| crystal | symmetry | case | theory | Bader charge of Be (mean over 2 atoms 1.2 Å from the defect's centre) [e] | Bader charge of Be (one atom 2.2 Å from the defect's centre, the 3rd highest in value of 3 sorts there) [e] | Bader charge of Be (one atom 2.2 Å from the defect's centre, the 2nd highest in value of 3 sorts there) [e] | Bader charge of Be (one atom 2.2 Å from the defect's centre, the highest in value of 3 sorts there) [e] | Bader charge of O (mean over 4 atoms 2.3 Å from the defect's centre) [e] | Bader charge of Be (one atom 2.4 Å from the defect's centre) [e] |
|---|---|---|---|---|---|---|---|---|---|
| wurtzite BeO | P6₃mc, no. 186 | H-vacancy pair (Hᵢ–v_O), defect charge of -1 | r2SCAN | 1.67 | 0.96 | 1.22 | 1.73 | -1.72 | 1.72 |